InGaSbAs in P3m1, (11-20) surface, 8.7 Å film
functional: PBEsol
remark: doubtful: it includes the strain energy of another functional's geometry
surface energy γ: 0.46 J m-2